Simulation summary

When an O atom (bonded to 3 In; to 4 In without the defect; 2.61 Å from the defect) at an O vacancy holding one H (charge +1; as H on metal; the missing O was bonded to 3 In; nearest metals In at 1.9 Å, In at 2.0 Å, In at 2.1 Å, In at 3.6 Å and In at 3.7 Å) in non-crystalline In-Zn oxide of metal composition In:Zn = 5:1 is calculated with r2SCAN (remark: such values missed their lab check; a learned potential made the glass), the quadrupole coupling C_Q of ¹⁷O is 4.11 MHz and the field-gradient asymmetry η is 0.46.